Calculated properties

Compound, Symmetry, Case, Functional, Remark, Result
excess Li atom in non-crystalline AlN, -, "charge +1, mean over cells", HSE06 on r²SCAN geometries, not checked against measurements; a learned potential made the glass, migration barrier over 10 Å from the lowest-energy site 1.95 eV
clean W(110), -, "reaction [C4H10O3P]H* + Hf(NEtMe)4 → [C4H10O3P]Hf(NEtMe)3* + HNEtMe (Hf(NEtMe)4 = tetrakis(ethylmethylamido)hafnium) at a full inhibitor layer of butylphosphonic acid (bound by BuPO3H2 → PC4H10O3* + ½ H2; 5.4 per nm²), less one molecule per cell,, 1.48 nm² cell, gas at 10 Pa", transition-state theory on optB88-vdW//r²SCAN+rVV10, "not checked against measurements; a chelated product may be lower; a higher saddle may lie on the way; a product has no bond to the surface, and might desorb; an unconfirmed saddle; the reference layer relaxed to a lower form; the separated products may be too high; with estimated vibrations", "log10 of the net rate per site in s⁻¹ at 150 °C, for this reaction in the absence of competing ones -5.5; log10 of the net rate per site in s⁻¹ at 250 °C, for this reaction in the absence of competing ones -5.9; log10 of the net rate per site in s⁻¹ at 350 °C, for this reaction in the absence of competing ones -6.1"
hydrogen interstitial defect in amorphous In-Ga-Zn oxide of metal composition In:Ga:Zn = 3:2:1, -, "charge +1, as a hydroxyl whose O is bonded to Ga at 1.85 Å, Zn at 2.18 Å, with the next O 2.4 Å from H", r²SCAN, a learned potential made the glass; this method's wavenumbers just missed their lab check, harmonic O-H stretching frequency 3658 1/cm; O–H bond length 0.972 Å; Bader net charge on hydrogen 0.61 e
hexagonal AlN, P6_3mc, "Ca substituting for Al at the I2 intrinsic stacking fault on (0001), charge -1", PBEsol on r²SCAN geometries, not checked against measurements, "dopant segregation energy at the site closest to the fault plane, taken from the side of the polar fault with the lower dopant energy, negative values meaning segregation is favored 0.336 eV; minimum segregation energy over sites near the planar fault, for the side of the polar fault on which the defect has the lower energy, negative if bound to the fault 0.203 eV"
"chlorinated monoclinic HfO2(-111), with 9.2 Cl per nm²", -, "reaction Hf* + 4 Cl* + 4 Hhfac(g) → Hf vacancy + Hf(hfac)4(g) + 4 HCl(g) at a top Hf atom (originally bonded to 4 O and 3 Cl), 1.31 nm² cell", HSE06-D3(BJ)//r²SCAN+rVV10, r2SCAN+rVV10 missed its lab check on which materials etch; includes the strain of a crowded layer; may include a rearrangement of the surface, "overall reaction energy, normalized per atom removed 0.86 eV"
Cl substituting for Si at the (111) twin boundary in MnP-type NiSi, -, 2.63 solute atoms per nm², PBEsol + Landauer transport, the same calculation in r2SCAN missed its lab check on pure metals' clean boundaries; may not be converged, added area-specific resistance vs. the undoped boundary 0.58 fΩ m²; resistance–area product (RA) 2.05 fΩ m²; mean electron reflectivity 56.0 %; areal Landauer conductance 0.2729 ×10¹⁵ S/m²
"bare Ge(100), with buckled dimers (p(2×2))", -, "C atom (in C2H5; bonded to 3 H and C) of reacted ZnEt2 (split into C2H5Zn (on Ge) and C2H5 (on Ge)), coverage 0.78 per nm²", r²SCAN ΔSCF on r²SCAN+rVV10 geometries, "its lab check passed, but had no case like this; other products may be lower", "C 1s binding energy (referenced to the vacuum level of the adsorbate-free surface, calibrated to one measured line) 289.47 eV"
"CoSi2(111) (bare, Si-Co-Si termination)", -, "Cl atom (bonded to Si and Co of the surface) of reacted InCl3 (split into Cl2In (on Co and Si) and Cl (on Co and Si)), coverage 0.91 per nm²", r²SCAN ΔSCF on r²SCAN+rVV10 geometries, "its lab check passed, but had no case like this; other products may be lower", Cl 2p3/2 XPS peak position on a Fermi-referenced binding-energy scale calibrated with one measured line 198.78 eV
the reaction Si(CH3)(N(C(CH3)(NCH3))(CH3))* → Me-amd* + SiCH3* on Ir(111), -, "Me-amd: N,N'-dimethylacetamidinate", rev-vdW-DF2, -, "N-Si bond length in the transition state (breaking bond) 2.41 Å; imaginary frequency of the transition state (magnitude, rigid slab) 200 1/cm; net QTAIM charge on the adsorbate in the transition state 0.96 e; zero-point energy correction to the forward activation energy -0.02 eV"
free-standing (011) slab of nonpolar orthorhombic (Pbcn) Hf0.5Zr0.5O2 with 12 cation layers, -, "indexed on a 4.9 × 5.7 × 5.2 Å cell, Hf and Zr in alternate planes, bare", r²SCAN+rVV10, not checked against measurements; the k-mesh can miss a band edge, electron affinity from the bulk band edge for the surface with the higher vacuum level 2.86 eV; depth of the bulk conduction band minimum below vacuum on the lower-vacuum-level side 2.46 eV
gaseous InCl2I, -, name: dichloroiodoindium, ωB97M-V without VV10//ωB97X-D3(BJ), not checked against measurements, average static electronic dipole polarizability 14.7 Å3
reaction Co(tmeda)Cl* + AlH(CH3)2Cl* → Co(tmeda)(CH3)Cl* + AlH(CH3)Cl* on Al/Co-terminated CoAl(110), -, tmeda: tetramethylethylenediamine, rev-vdW-DF2, this method puts whole depositions too far uphill, reaction energy with each species adsorbed separately -0.07 eV
free-standing (11-20) film of 8 cation layers cut from hexagonal (P-3m1) La2O3, -, "indexed on a 3.9 × 3.9 × 6.1 Å cell, bare", r²SCAN+rVV10, not checked against measurements; the k-mesh can miss a band edge, Eea relative to the bulk conduction-band edge (mean of both sides) 0.16 eV
amorphous InZnO_x (In/Zn = 1/3), -, "O atom (neighbours Zn at 1.95 Å (which has 4 O), Zn at 1.98 Å (4 O), Zn at 2.02 Å (4 O), In at 2.27 Å (4 O); 2.96 Å from the defect) at an O vacancy (charge +1; the missing O was bonded to 2 In and 1 Zn; nearest metals Zn at 1.8 Å, In at 2.2 Å, In at 2.3 Å, Zn at 3.2 Å and Zn at 3.3 Å)", LAK on r²SCAN geometries, not checked against measurements; a learned potential made the glass; it may ionize in a larger cell; this form is never the stable one in HSE06, one-third of the trace of the ¹⁷O hyperfine tensor -64.9 MHz; principal ¹⁷O hyperfine coupling constant of smallest magnitude -53.6 MHz; oxygen-17 principal hyperfine parameter A of intermediate magnitude -54.1 MHz; principal value of A(¹⁷O) with the largest magnitude -87.1 MHz
cubic InP, F-43m, "Frank partial at the edge of an interstitial-type faulted loop, Burgers vector 1/3⟨111⟩, line along ⟨110⟩, fault plane (111), lowest core structure found, dipole array with cores 21 Å apart", r²SCAN, "not checked against measurements; the cell has little or no gap, so it may not be converged", shortest In–P bond in the In dislocation core 2.49 Å; longest In–P bond length in the In dislocation core 2.76 Å; shortest In–In bond in the In dislocation core 2.80 Å; largest In–In bond distance at the In core 2.88 Å
t-HfO2:Gd (P42/nmc) with 6.25% Gd on the cation sublattice and 1.56% charge-compensating V_O on the O sublattice, -, "clamped to the polar phase's (001) plane at 0% biaxial strain, in its own lowest orientation, one quasi-random Hf30Gd2O63 cell", r²SCAN+rVV10, "the tetragonal cell is distorted, and is tetragonal only on average", effective coordination number of gadolinium 7.5; average bond length of Gd 2.350 Å; effective coordination number of hafnium 6.4; average bond length of Hf 2.124 Å; effective coordination number of oxygen 3.3; average bond length of O 2.133 Å
"gas-phase electron–AsO2(OH) collision process yielding the AsO(OH)⁺ fragment ion, a neutral O atom and 2 free electrons", -, -, ωB97M-V//ωB97X-D3(BJ), "not checked against measurements; unsure, as CCSD(T) disagrees", reaction threshold energy from thermochemistry at 0 K 13.19 eV
P21/c monoclinic phase of ZrO2 with Ba dopants at 3.12% of cation sites and charge-neutralizing O vacancies at 1.56% of sites, -, "clamped to the polar phase's (001) plane at -2% biaxial strain, in its own lowest orientation, one quasi-random Zr31BaO63 cell", GGA-PBEsol, not checked against measurements, "one third of the trace of the static dielectric tensor at fixed strain 20.0; static permittivity normal to the film at fixed strain, with its long axis along the film's normal and its twofold axis in the film's plane 17.2; mean electronic dielectric constant 5.33; lowest principal low-frequency permittivity at constant strain, electronic plus ionic 16.8; ε2^S (static, ε1^S ≤ ε2^S ≤ ε3^S, principal values) 21.2; highest principal static relative permittivity at constant strain 21.9"
MgF2 (110) surface, -, "ligand transfer F* + SiCl2(CH3)2 → Cl* + SiFCl(CH3)2, which hands Cl to a top Mg atom (originally bonded to 5 F), 1.58 nm² cell", r²SCAN+rVV10, -, "zero-point correction to the activation barrier from the adsorbed state 0.00 eV; difference in zero-point vibrational energy between the transition state and the separated reactants 0.02 eV; change in zero-point energy on adsorption, before reaction 0.02 eV"
gas-phase reaction Hf(CH3)2Cp2 + Si(NH2)4 → Hf(NHSi(NH2)3)(CH3)2Cp + CpH, -, second reactant: a molecular model of an amino group; surface modeled: silicon nitride, PBE0-D3(BJ)//ωB97X-D3(BJ), "not checked against measurements; another of the model's groups binds in the highest saddle, which may lie too low", enthalpic barrier at 298 K from infinitely separated reactants along the singlet reaction path 79.9 kJ mol⁻¹
diamond cubic Si, Fd-3m, "Tc_i center, charge 0, spin 1/2, about D2d symmetry, nucleus: Si with 4 Si at 2.33 to 2.39 Å and 1 Tc at 2.45 Å, 2.45 Å from the atom with the most spin, mean of 4 alike", HSE06, sensitive to the k-mesh; the isotropic part lacks core polarization, smallest-magnitude principal value of the ²⁹Si hyperfine tensor 2.04 MHz; ²⁹Si hyperfine parameter A2 (principal values ordered by magnitude) 2.95 MHz; largest-magnitude principal component of A(²⁹Si) -24.9 MHz
(N_O + F) near the a-SiO2/a-InGaZnO4 interface (model 2), -, 3.5 Å into the amorphous InGaZnO4 from interface 1, HSE06, one site in one model; the glass itself may hold the carrier; includes a wider rearrangement of the stack; this method missed its lab check, (+1/-2) charge transition level above the VBM of amorphous InGaZnO4 2.20 eV
In + La system (two neutral atoms in free space), -, "lowest electronic state found, relative to the separate atoms", scalar-relativistic r²SCAN, not checked against measurements; r2SCAN's free La atom has a configuration that isn't the lowest in CCSD(T), interaction potential at an internuclear distance of 1.1 Å 191.9 eV; interaction potential at an internuclear distance of 1.2 Å 128.1 eV; interaction potential at an internuclear distance of 1.3 Å 87.76 eV; interaction potential at an internuclear distance of 1.4 Å 61.10 eV; interaction potential at an internuclear distance of 1.5 Å 42.70 eV; interaction potential at an internuclear distance of 1.6 Å 29.63 eV
wurtzite GaN with 8.33% Er on the cation sublattice, -, "stress-free, one quasi-random Ga44Er4N48 cell", r²SCAN, not checked against measurements, "ε⊥^S (static, E ⊥ c) 10.04; clamped static relative permittivity along the c axis 11.44"